| Formula | Symmetry | Theory | Result |
|---|---|---|---|
| TiAsTe4 | C2/m | r2SCAN+rVV10 | Ti 3d PDOS per atom integrated over occupied states 2.8; occupied Ti 3d band center relative to the Fermi level -1.93 eV; As 4s PDOS per atom integrated over occupied states 1.9; occupied As 4s band center relative to the Fermi level -10.74 eV; As 4p PDOS per atom integrated over occupied states 3.0; occupied As 4p band center relative to the Fermi level -4.25 eV |
| PbPuO4 | No. 57 | r2SCAN+U | Pb 6s PDOS per atom integrated over occupied states 1.8; DOS-weighted average of E − E_VBM over occupied Pb 6s states -5.69 eV; Pb 6p PDOS per atom integrated over occupied states 0.8; DOS-weighted average of E − E_VBM over occupied Pb 6p states -3.59 eV; Pu 6d PDOS per atom integrated over occupied states 1.6; DOS-weighted average of E − E_VBM over occupied Pu 6d states -3.97 eV |